Formula	Symmetry	Case	Method	Remark	Result
silanol-terminated SiO2 (α-cristobalite, (101) face) with 4.9 single ≡Si–OH sites per nm²	-	O atom (in C4H12NO3Si; bonded to 2 O; accepting an H bond from O) of the adsorbed product of the step O-SiH2(NHtBu)* + O3 → O-SiH(NHtBu)(OOOH)* (earlier: SiH2(NHtBu)2 binds at O-H and loses NHtBu as tBuNH2), coverage 0.61 per nm²	HSE06 ΔSCF on r2SCAN+rVV10 geometries	its lab check passed, but had no case like this; the product may have lower forms; less sure, as electrons probably drifted into a level that the hole pulls down	O 1s binding energy (referenced to the vacuum level of the adsorbate-free surface, calibrated to one measured line) 541.18 eV; O 1s binding energy shift relative to the substrate peak 3.23 eV
reactant complex of the gas-phase protolysis Ti(N(CH3)2)3Cp + CH3OH → Ti(N(CH3)2)2(CH3O)Cp + HN(CH3)2	-	singlet	ωB97M-V//ωB97X-D3(BJ)	not checked against measurements	ΔH_298 with respect to the isolated reactants -30.7 kJ/mol
Si- and Ce-codoped o-Hf0.5Zr0.5O2 (Pca2₁), Si at 3.12% and Ce at 3.12% of the cation sublattice	-	stress-free, one quasi-random Hf15Zr15SiCeO64 cell, uniform polarization reversal with the polar and spacer layers swapping roles	DFT-PBEsol	not checked against measurements	energy difference between the reversed and initial states at fixed dopant positions 4.2 meV per formula unit; ferroelectric polarization Ps along c, half of the total reversal 2P_s 49.5 μC/cm2
In-Ga-Zn oxide (amorphous, 2:1:3 metal atomic ratio)	-	In atom (bonded to 5 O; 3.92 Å from the defect) at interstitial H (charge +1; as a hydroxyl; nearest metals Zn at 2.4 Å, Ga at 2.4 Å, In at 2.4 Å, Zn at 2.6 Å and In at 2.7 Å)	DFT (r2SCAN)	such values missed their lab check, which had only other elements; a learned potential made the glass; includes a lasting rearrangement of the glass	¹¹⁵In quadrupolar coupling constant C_Q -202 MHz; EFG asymmetry parameter η 0.59
dipolar dissociation (DD) of an isolated WCl5(NiPr2) molecule by electron impact to give WCl5⁻ and isomerized NiPr2⁺	-	-	B2GP-PLYP-D3(BJ)//ωB97X-D3(BJ)	not checked against measurements	0 K thermochemical threshold energy 3.68 eV
interstitial O near the monoclinic HfO2(001)/amorphous SiO2 interface	-	2.1 Å into the monoclinic HfO2 from interface 1, bonded to 1 O at charge +2, bonded to 1 Hf + 2 Si at charge -2	hybrid DFT (HSE06)	one site in one model; the defect moves or rebonds away from this site; its depth differs with its charge; this method missed its lab check	isotropic HFCC (17O) of the atom with the largest spin population, charge state +2 -41.2 MHz
gas-phase formation of RhHF5 and SiF(CH3)3 from RhF6 and SiH(CH3)3 via ligand exchange	-	-	ωB97M-V//ωB97X-D3(BJ)	not checked against measurements; a species has a lower, rearranged form	enthalpy of reaction at 298 K -229.0 kJ/mol; Gibbs free energy of reaction at 100 °C and 1 bar -244.6 kJ/mol; Gibbs free energy of reaction at 200 °C and 1 bar -248.5 kJ/mol; Gibbs free energy of reaction at 300 °C and 1 bar -252.3 kJ/mol; Gibbs free energy of reaction at 400 °C and 1 bar -256.1 kJ/mol
TaCl5 adsorbed on bare hexagonal La2O3(0001)	-	coverage 0.83 per nm², intact	HSE06-D3//r2SCAN+rVV10	not checked against measurements	E_ads (negative for stable adsorption) -3.92 eV
tetragonal (P42/nmc) HfO2 with Ca on 6.25% of the cation sites and Nb on 12.5% of the cation sites	-	stress-free, one quasi-random Hf26Nb4Ca2O64 cell	r2SCAN+rVV10	the tetragonal cell is distorted, and is tetragonal only on average	Q_Bader(Nb), mean 2.87 e; Q_Bader(Hf), mean 2.73 e; Q_Bader(Ca), mean 1.59 e; Q_Bader(O), mean -1.34 e
SiH3SiH2/Si-terminated NiSi2(111) with an Cl precoverage of 9.5 nm⁻²	-	1.15 nm² cell	r2SCAN+rVV10//rev-vdW-DF2	the same calculation in rev-vdW-DF2 missed its lab check on clean surfaces; the surface itself rearranges; the layer rearranges into a higher form than its reference, and a lower one may exist	formation energy w.r.t. SiH4(g) + H2(g) 0.59 eV; shift in adsorption energy vs. the clean surface (positive if weaker) 1.39 eV
perovskite superlattice with BaTiO3 and BaZrO3 layered parallel to the (111) plane	-	1 and 1 cation planes in turn, stress-free, space group Fm-3m, pseudocubic axes a ≤ b ≤ c	DFT-PBEsol	the same calculation in r2SCAN+rVV10 missed its lab check	soft-mode frequency (E ∥ a) 121 cm^-1; polar soft-mode frequency ωSM along b 121 cm^-1; soft-mode wavenumber along c 121 cm^-1; soft-mode fraction of the ionic dielectric constant along a 0.78; b-axis soft-mode contribution normalized to the b-axis ionic dielectric constant 0.78; c-axis soft-mode contribution normalized to the c-axis ionic dielectric constant 0.78
titanium silicide (TiSi2)	Cmcm	Ar bound to the Ti vacancy, Ar next to 10 Si and 2 Ti, including the vacancy's formation, Ar taken from Ar gas, removed Ti referred to the pure element	r2SCAN+rVV10 on rescaled r2SCAN geometries	not checked against measurements	heat of solution without zero-point correction 9.44 eV; solution energy E_sol with r²SCAN ZPE 9.49 eV
2H-MoS2	P63/mmc	W–N defect pair (WMo–NS), 2H polytype, at the measured lattice, charge 0, Cs symmetry	RPBE	-	N–W bond length at the defect 2.004 Å
diamond(111), with one H on each top C atom	-	Hf atom (in C6H18HfN3; bonded to 3 N, and to C of the surface) of the adsorbed product of the step C-H* + Hf(NMe2)4 → C-Hf(NMe2)3* + HNMe2, coverage 1.14 per nm²	r2SCAN ΔSCF on r2SCAN+rVV10 geometries	its lab check passed, but had no case like this; its calibration, in a metal, may not carry over; the product may have lower forms; less sure, as electrons probably drifted into a level that the hole pulls down; less sure for a transition metal in a compound	Hf 4f7/2 binding energy (referenced to the vacuum level of the adsorbate-free surface, calibrated to one measured line) 19.97 eV
AlMe2(OiPr) adsorbed on bare TiN(111), ending in Ti	-	coverage 1.08 per nm², intact	rev-vdW-DF2	the same calculation in r2SCAN+rVV10 missed its lab check; the program warned about an electronic state; may include a change of the slab's magnetic state; counts from the monomer, though the vapour can be largely dimers; at best metastable, as a reacted form is lower in r2SCAN+rVV10	E_ads (negative for stable adsorption) -2.90 eV
cation–anion codoped Pca2₁ HfO2 (La on 6.25% of cation sites, H on 3.12% of anion sites)	-	stress-free, one quasi-random Hf30La2O62H2 cell	DFT (r2SCAN)	not checked against measurements	Hill-averaged bulk modulus 205 GPa; isotropic aggregate shear modulus, (GV + GR)/2 108 GPa
amorphous gallium zinc oxide with an atomic Ga:Zn ratio of 1:2	-	O atom (of a hydroxyl; neighbours Ga at 1.92 Å (which has 4 O), Zn at 2.08 Å (4 O), Zn at 2.22 Å (5 O); H at 0.970 Å; 0.97 Å from the defect) at interstitial H (charge +1; as a hydroxyl; nearest metals Ga at 2.4 Å, Zn at 2.5 Å, Zn at 2.6 Å, Ga at 2.8 Å and Zn at 3.1 Å), 1 eV broadening, energy scale calibrated to ZnO's measured peak	r2SCAN with half a core hole	such values missed their lab check; a learned potential made the glass	onset energy of the oxygen K-edge NEXAFS spectrum at the 0.25 Mb level 534.58 eV; absorption-weighted mean photon energy ⟨E⟩ at the O K edge from 528 to 548 eV 539.88 eV; O K-edge absorption peak energy (single peak) 537.9 eV
2H-phase WS2 (P63/mmc) with 2.08% Sb-for-S substitution (dopant concentration 7.7×10²⁰ cm⁻³)	-	bulk layered crystal, periodic array of neutral dopants, at the undoped r2SCAN+rVV10 lattice, no spin-orbit coupling	r2SCAN on r2SCAN+rVV10 geometries	not checked against measurements	Fermi-surface band velocity as a fraction of the undoped band's, corrected for folding by the dopant superlattice 0.85; spectral weight of the unfolded band at the Fermi surface 74 %; antimony admixture in the band at the Fermi energy 7.7 %; wavefunction weight of the undoped band on the replaced atom at kF 0.7 %
β-Si3N4	-	Ge–C defect pair (GeSi–CSi), net spin 0 μB at charge 0 and 1 μB at charge -1, in a metastable form at charge 0	DD-r2SCAN + one-dimensional multiphonon theory with HSE06 coupling	from an extrapolated curve; such values missed their lab check badly, and real capture can be far faster	σn(T = 300 K) for direct multiphonon capture of an electron at a defect of charge 0 9.3e-15 cm²
clean Si0.5Ge0.5(001)-(2×1) surface	-	band of the symmetric C-H stretch of CH3 bonded to Si (one mode per cell) at the reacting site after the step SiH3CH3(g) → SiH2CH3* + H* (at the two atoms of one dimer (bare Si and bare Si)), 2.5 nm² cell	DFT-PBEsol	the product may have lower forms	ω_harm 2953 cm^-1
an extra Mo atom in amorphous TiSi2O6	-	charge +1, mean over cells' lowest sites	DFT (r2SCAN)	a learned potential made the glass	QTAIM charge of Mo 1.69 e; total spin magnetic moment 1 μB
InGaZnO4:Y (R3m) at a doping concentration of 7.7×10²⁰ cm⁻³ (6.25% of Zn replaced)	-	crystal with Ga and Zn in separate layers, periodic array of neutral dopants, at the undoped r2SCAN lattice, no spin-orbit coupling	LAK on r2SCAN geometries	not checked against measurements	rigid-band Fermi level above the CBM of the pristine host at the same electron density 0.971 eV; Fermi-level DOS of the undoped crystal in the rigid-band approximation (RBA) at the same electron density n 1.5e+21 per eV per cm³
Cl substituted for Al at the metastable coincidence heterointerface between Al-terminated (001)-oriented θ-CuAl2 and N-terminated (0001)-oriented WC-prototype TaN	-	substituting on the most compressed Al site, one solute atom per 1.08 nm², matched at 3:15 surface cells, rotated by 15°, TaN strained by 0.1% and -3.7%	DFT (r2SCAN)	not checked against measurements; an idealized interface, with no sites tried inside the TaN; the clean interface may be only metastable; may depend strongly on the coverage; a lower structure may exist; the solute relaxes over 1 Å off that site	E_seg relative to a substitutional site in bulk CuAl2 (negative if bound) 0.56 eV
wurtzite ZnO	P63mc	Ga on Zn's site next to N on O's site, charge +1, spin 1/2, about Cs symmetry, nucleus: Ga with 3 O at 1.87 to 1.88 Å and 1 N at 1.89 Å, part of the defect, 1.89 Å from the atom with the most spin	r2SCAN on HSE06 geometries	the isotropic part lacks core polarization; in a test radical the isotropic part was over 25% off the all-electron value	isotropic hyperfine parameter a(⁶⁹Ga) -106 MHz; ⁶⁹Ga anisotropic hyperfine parameter b (A∥ = a + 2b) 2.35 MHz
N2/Ru(0001) with 2.5 acac nm⁻² preadsorbed	-	1.59 nm² cell, acac: acetylacetonate	optB88-vdW//rev-vdW-DF2	the same calculation in rev-vdW-DF2 missed its lab check on clean surfaces; the clean surface's cell may differ in width	shift in adsorption energy vs. the clean surface (positive if weaker) 0.01 eV
amorphous indium gallium oxide with an atomic In:Ga ratio of 1:5	-	Ga atom (bonded to 4 O; 3.96 Å from the defect) at an O vacancy (charge +2; the missing O was bonded to 3 Ga; nearest metals Ga at 2.1 Å, Ga at 2.3 Å, Ga at 2.7 Å, Ga at 2.7 Å and Ga at 3.8 Å)	HSE06 on r2SCAN geometries	such values missed their lab check; a learned potential made the glass	NQCC C_Q for Ga-71 32.8 MHz
In-Ga-Zn oxide (amorphous, 10:1:1 metal atomic ratio)	-	O atom (bonded to 3 In and 1 Zn; 2.44 Å from the defect) at an O vacancy (charge +2; the missing O was bonded to 3 In and 1 Zn; nearest metals In at 2.0 Å, Zn at 2.2 Å, In at 2.2 Å, In at 2.9 Å and Zn at 3.1 Å)	DFT (r2SCAN)	such values missed their lab check; a learned potential made the glass; includes a lasting rearrangement of the glass	oxygen-17 quadrupolar coupling C_Q -2.50 MHz; EFG asymmetry parameter η 0.74
corundum (Al2O3)	-	interstitial Ag atom (Ag_i), charge 0, spin 1/2, about C3 symmetry, nucleus: O with 4 Al at 1.78 to 2.10 Å, 1.78 Å from the atom with the most spin, mean of 3 alike	hybrid DFT (HSE06)	this charge is never the stable one	a_iso(¹⁷O) -33.5 MHz; anisotropic ¹⁷O hyperfine coupling constant b (A∥ = a + 2b) -3.19 MHz; ¹⁷O nuclear quadrupole coupling e²Qq/h 2.87 MHz; EFG asymmetry parameter η 0.41; local spin population from Voronoi analysis 0.021 electrons; net s-electron spin within the atom's projector augmented-wave sphere 0.003 electrons
wurtzite AlN	-	Hf–Hf defect pair (HfAl–HfAl), charge 0, spin 1, about Cs symmetry, nucleus: Hf with 5 N at 2.05 to 2.90 Å, part of the defect and with the most spin, mean of 2 alike	r2SCAN on HSE06 geometries	the ground state is unsure	local spin population from Voronoi analysis 0.543 electrons
N2 adsorbed on Si-terminated NbSi2(10-12) precovered with 5.9 N per nm²	-	1.53 nm² cell	RPBE//rev-vdW-DF2	the same calculation in rev-vdW-DF2 missed its lab check on clean surfaces; the surface itself rearranges; the layer rearranges into a lower form than its reference	adsorption energy (negative values indicate binding) 0.64 eV; shift in adsorption energy vs. the clean surface (positive if weaker) 0.68 eV
Si dangling bond (backed by three O) with added F near the interface of nitrided SiO2 on Si0.75Ge0.25(110) strained to Si	-	6.1 Å into the amorphous SiO2 from interface 1	HISS	one site in one model; shallow levels aren't counted; a lower structure may be missing	stable charge state for EF from EV to EC in Si0.75Ge0.25 0.00 e
amorphous In-Ga-Zn oxide (In:Ga:Zn = 5:1:3)	-	Zn atom (bonded to 4 O at 1.97 to 2.00 Å), defect-free, quenched sample 5	r2SCAN with semicore states	such values missed their lab check; a learned potential made the glass; the sign means little, as η is near 1	nuclear quadrupole coupling constant C_Q of ⁶⁷Zn 18.6 MHz